GGA-PBEsol gives monoclinic (P21/c) HfO2 with Si on 12.5% of the cation sites, with the dopants filling adjacent cation planes in turn, normal to the polar phase's a axis (stress-free, Hf28Si4O64 cell) (remark: not checked against measurements) an ε_∞ (mean) of 4.81.
GGA-PBEsol predicts that vacancy-compensated Ba-doped Hf0.25Zr0.75O2 (monoclinic, P21/c) with 6.25% Ba on cation sites and 3.12% vacancies on O sites (zero stress, one Zr23Hf7Ba2O62 special quasirandom structure (SQS)) (remark: not checked against measurements) has an ε_∞ (mean) of 5.18.
LDA gives polar orthorhombic (Pca21) HfO2 with Cr on 12.5% of the cation sites and compensating vacancies on 3.12% of the O sites (stress-free, one quasi-random Hf28Cr4O62 cell) (remark: not checked against measurements) an ε_∞ (mean) of 5.45.
GGA-PBEsol predicts that tetragonal (P42/nmc) HfO2 with Zr on 75% of the cation sites, with the dopants filling adjacent cation planes in turn, normal to the polar phase's c axis (stress-free, Zr24Hf8O64 cell) (remark: not checked against measurements) has an ε_∞ (mean) of 5.49.
r²SCAN predicts that tetragonal (P42/nmc) HfO2 with Ce on 18.8% of the cation sites (stress-free, one quasi-random Hf26Ce6O64 cell) (remark: not checked against measurements; the tetragonal cell is distorted, and is tetragonal only on average) has an ε_∞ (mean) of 5.20.